Simulation summary

Ge2As2Te5 (P-3m1), -3% biaxial strain in the (0001) plane; LDA; E_strain: 14.78 meV per atom; mean in-plane normal stress in the tension-positive convention: -2.586 GPa
3R-MoSSe (R3m), +2% uniaxial strain along [11-20]; vdW-DF2; E_strain: 3.669 meV per atom; uniaxial stress σ (positive in tension): 2.496 GPa